Simulation summary

* RbLu2CuSe3S (space group Cmcm): r²SCAN shifted to the HSE06 gap theoretical absorption onset relative to the band gap 0.33 eV, photon energy at which the direct absorption coefficient reaches 10 μm⁻¹ 3.51 eV, absorption coefficient at 589 nm from direct transitions 0.012 per μm, η_max of an ideal 0.5 μm thick solar cell (direct transitions only) 11.4 %